Q: What does DFT (r2SCAN) give for an O atom (neighbours Ga at 1.89 Å (which has 4 O), Ga at 1.89 Å (4 O), Ga at 1.90 Å (3 O); 2.52 Å from the defect) at an O vacancy holding one H (charge 0; as H on metal; the missing O was bonded to 3 Ga; nearest metals Ga at 1.7 Å, Ga at 1.9 Å, Ga at 2.5 Å, Ga at 3.3 Å and Ga at 3.3 Å) in Ga<sub>2</sub>O<sub>3</sub> in the amorphous phase (remark: not checked against measurements; a learned potential made the glass; this form is never the stable one in HSE06)?
A: The isotropic ¹⁷O hyperfine constant a<sub>iso</sub> is -66.4 MHz, the smallest-magnitude principal value of the ¹⁷O hyperfine tensor is -56.9 MHz, the intermediate-magnitude principal value of the ¹⁷O hyperfine tensor is -57.4 MHz and the oxygen-17 principal hyperfine parameter A of largest magnitude is -84.9 MHz.